{"compound": "Ga₂SSe₂", "space_group": "Cm", "system": "neutral interstitial hydrogen, 30-atom cell, from the pure elements", "method": "DFT (PBEsol)", "defect formation energy [eV]": 0.86}